Calculated properties

Calculations on CuIr2Ta (space group I4/mmm, #139) with PBEsol yield a density of states within about 0.2 eV of the Fermi level of 0.545 states/eV per atom, a mean Fermi velocity of 5.314 10⁵ m/s, a shear modulus (Hill average) of 116.8 GPa, a Young's modulus (Hill average) of 309.2 GPa, an elastic constant C11 of 391.9 GPa and an elastic constant C12 of 209.1 GPa.